Calculated properties

formula & system & theory & remark & result \\
\hline
α-cristobalite SiO₂(101) with single silanols (one OH per surface Si) at 4.9 per nm² & reaction O-H* + WF6 → O-WF5* + HF (first ligand exchange), surface cell area 1.63 nm² & transition-state theory on HSE06-D3(BJ)//r2SCAN+rVV10 & r2SCAN+rVV10 missed its lab check on barriers & log₁₀ of the rate of crossing the barrier from the gas, per free site, in s⁻¹, at p = 1 Torr and T = 100 °C -6.2; log₁₀ of the rate of crossing the barrier from the gas, per free site, in s⁻¹, at p = 1 Torr and T = 200 °C -4.9; log₁₀ of the rate of crossing the barrier from the gas, per free site, in s⁻¹, at p = 1 Torr and T = 300 °C -4.1; log₁₀ of the rate of crossing the barrier from the gas, per free site, in s⁻¹, at p = 1 Torr and T = 400 °C -3.5; log10 k (s⁻¹) for barrier crossing from the adsorbed state, 100 °C -0.1; log10 k (s⁻¹) for barrier crossing from the adsorbed state, 200 °C 2.1 \\
H-covered Si(110) & reaction CH3(g) + H* → CH4(g) (abstraction by a radical) at a surface Si atom, 1.25 nm² cell & transition-state theory on r2SCAN+rVV10 & this method missed its lab check on barriers & base-10 logarithm of the forward reaction rate (s⁻¹ per vacant site) for the gaseous reactant at 1 Torr and 400 °C 4.0; base-10 logarithm of the forward reaction rate (s⁻¹ per vacant site) for the gaseous reactant at 1 Torr and 600 °C 4.1; base-10 logarithm of the forward reaction rate (s⁻¹ per vacant site) for the gaseous reactant at 1 Torr and 800 °C 4.2; base-10 logarithm of the forward reaction rate (s⁻¹ per vacant site) for the gaseous reactant at 1 Torr and 1000 °C 4.3 \\
(100)-oriented Si₀.₅Ge₀.₅ with every surface dimer passivated as Si–OH and Ge–H, on alternate sides of the dimer row & etch step (*Ge)(*GeH)(*Si)Si(OH) + HCl(g) → (*Ge)(*GeH)(*Si)SiCl + H2O(g) (HCl replacing OH), central Si, starting bonds to O/Si/Ge/Ge = 1.66/2.36/2.40/2.47 Å, dissociation of the 1.66 Å bond, 1.22 nm² per cell & transition-state theory on RPBE//r2SCAN+rVV10 & r2SCAN+rVV10 missed its lab check on barriers; one random arrangement of the alloy & base-10 logarithm of the reaction rate in s⁻¹ per unoccupied site, starting from the gaseous reactant at 1 Torr and 25 °C -14.0; base-10 logarithm of the reaction rate in s⁻¹ per unoccupied site, starting from the gaseous reactant at 1 Torr and 250 °C -7.1; base-10 logarithm of the reaction rate in s⁻¹ per unoccupied site, starting from the gaseous reactant at 1 Torr and 600 °C -3.4; log₁₀ of the surface reaction rate constant k (s⁻¹) from the adsorbed state at 25 °C -5.8 \\